First-principles data

We ran PET-OMAD-S (machine-learned potential) on neutral antisite In on the Bi sublattice in BiInAg4 (space group F-43m) (24-atom cell, chemical potentials of the pure elements) and found that its defect formation energy is 0.01 eV.

We ran BEEF-vdW on neutral antisite Ga on the Al sublattice (next to 4 Al, 4 Ga and 4 Nb) in ordered NbGa1.5Al1.5 (space group P-4m2) (32-atom cell, chemical potentials of the pure elements) and found that its defect formation energy is 0.31 eV.

We ran SevenNet-0 (machine-learned potential) on a neutral Co vacancy (next to 10 Co and 2 Ni) in Co8Ni (space group I4/mmm) (27-atom cell, Co-rich) and found that its defect formation energy is 0.98 eV.

We ran r2SCAN on the neutral Fr self-interstitial in MnFrO6At (space group P312) (27-atom cell, chemical potentials of the pure elements) (remark: not the ground state) and found that its defect formation energy is -2.21 eV.

We ran LDA on a neutral Al-on-Sc antisite (next to 8 Al) in Sc4AgAl3 (space group Pmmm) (32-atom cell, from the pure elements) (remark: doubtful: it includes the strain energy of another functional's geometry) and found that its defect formation energy is 1.06 eV.

We ran HSE06 on neutral antisite Al on the Mg sublattice in Al2InMgSr (space group Imm2) (25-atom cell, chemical potentials of the pure elements) (remark: doubtful: it includes the strain energy of another functional's geometry) and found that its defect formation energy is 0.08 eV.

We ran r2SCAN on neutral antisite Hf on the Pd sublattice (site 2 of 5) in AgPd14Hf (space group P4/mmm) (32-atom cell, chemical potentials of the pure elements) and found that its defect formation energy is -3.26 eV.

We ran rev-vdW-DF2 on a neutral Ag-on-Ga antisite in SrAg2GaSn (space group Imm2) (25-atom cell, from the pure elements) (remark: doubtful: it includes the strain energy of another functional's geometry) and found that its defect formation energy is 0.62 eV.

When a neutral vacancy on the As sublattice in In2CuAsTe2 (space group I-4m2) (30-atom cell, chemical potentials of the pure elements) is calculated with HSE06 (remark: doubtful: it includes the strain energy of another functional's geometry), the defect formation energy is 3.25 eV.

When a neutral vacancy on the C sublattice (site 3 of 3) in monoclinic V6C5 (space group C2/m) (carbon-rich, 33 atoms/cell) is calculated with HSE06 (remark: doubtful: it includes the strain energy of another functional's geometry), the defect formation energy is 1.71 eV.

When the neutral Ga self-interstitial in GaBaP2O8 (space group P-3) (36-atom cell, chemical potentials of the pure elements) is calculated with TM (remark: doubtful: it includes the strain energy of another functional's geometry), the defect formation energy is -5.92 eV.

When neutral antisite Sc on the Pt sublattice in Pd2PtSc5 (space group Fmmm) (32-atom cell, chemical potentials of the pure elements) is calculated with r²SCAN+D3(BJ), the defect formation energy is 3.67 eV.

We ran r2SCAN on a neutral Zr vacancy in ZrGa2Al (space group I-4m2) (36-atom cell, from the pure elements) and found that its defect formation energy is 3.21 eV.

We ran r2SCAN on the neutral Sr self-interstitial in Pd4LaSr3 (space group P4/mmm) (32-atom cell, chemical potentials of the pure elements) (remark: doubtful) and found that its defect formation energy is 3.13 eV.

We ran PBEsol on a neutral W-on-Mo antisite in TaW4Mo (space group P21/m) (24-atom cell, from the pure elements) and found that its defect formation energy is 0.09 eV.

When a neutral vacancy on the Sc sublattice (10-fold site) in Sc4CSb2 (space group I4/mmm) (35-atom cell, chemical potentials of the pure elements) is calculated with PBEsol, the defect formation energy is 1.71 eV.